Simulation summary

HfZrO<sub>4</sub> (hafnium zirconate) in Pc, La<sub>Zr</sub>–F<sub>O</sub>, polar orthorhombic phase, Hf and Zr in alternate (001) planes, charge -1, spin 1/2, on the O site with 1 Hf and 2 Zr at a mean 2.11 Å, about C1 symmetry, nucleus: F with 1 Zr at 2.17 Å, 1 Hf at 2.18 Å and 1 La at 2.45 Å, part of the defect, 2.17 Å from the atom with the most spin by DFT-HSE06 (remark: this charge is never the stable one) -> Voronoi spin population of the atom 0.022 electrons, spin-up minus spin-down p occupation in the atom's PAW sphere 0.002 electrons